Simulation summary

An O atom (bonded to 3 In and 1 Ga; 3.07 Å from the defect) at an O vacancy (charge +2; the missing O was bonded to 2 In, 1 Ga and 1 Zn; nearest metals Ga at 2.3 Å, In at 2.3 Å, In at 2.5 Å, Zn at 2.7 Å and In at 3.6 Å) in amorphous In-Ga-Zn oxide (In:Ga:Zn = 4:1:1) was studied in HSE06 on r2SCAN geometries (remark: such values missed their lab check; a learned potential made the glass; includes a lasting rearrangement of the glass), where its ¹⁷O quadrupolar coupling constant C_Q equals 4.42 MHz.
An O atom (bonded to 2 In and 1 Zn at 1.90 to 2.09 Å) in low-density a-InGaZnO4 model with ρ = 4.75 g·cm⁻³ (defect-free, quenched sample 8) was studied in r2SCAN with semicore states (remark: such values missed their lab check; a learned potential made the glass), where its ¹⁷O quadrupolar coupling constant C_Q equals 4.57 MHz.
Within r2SCAN with semicore states, an O atom (bonded to 3 In and 1 Ga at 1.92 to 2.28 Å) in amorphous multicomponent oxide with In, Ga and Zn cations in a mole ratio of 2:1:1 (defect-free, quenched sample 2) (remark: such values missed their lab check; a learned potential made the glass) is found to have a ¹⁷O quadrupolar coupling constant C_Q of -1.66 MHz.
Within HSE06 on r2SCAN geometries, an O atom (bonded to 3 In and 1 Ga; 3.99 Å from the defect) at an O vacancy (charge 0; the missing O was bonded to 1 In and 2 Ga; nearest metals Ga at 1.7 Å, Ga at 1.7 Å, In at 2.5 Å, In at 2.9 Å and Ga at 3.2 Å) in amorphous ternary oxide containing indium and gallium in a mole ratio of 1 to 1 (remark: such values missed their lab check; a learned potential made the glass) is found to have a ¹⁷O quadrupolar coupling constant C_Q of -1.86 MHz.